With r2SCAN+rVV10, we obtain for a surface Si atom (bonded to 4 O, and to N of the adsorbate; 1.5 Å below the adsorbate-free surface's top heavy atom) beside intact adsorbed HNMe2 on dried amorphous SiO2, with strained, exposed Si and 1.4 free OH per nm² (coverage 0.69 per nm²) (remark: one small patch, and a learned potential made the glass; the surface is metastable, as it has a lower form) a shortest Si–O bond length of 1.69 Å, a maximum bond distance r_max(Si–O) of 1.74 Å and a Si–N(ads) bond length of 1.90 Å.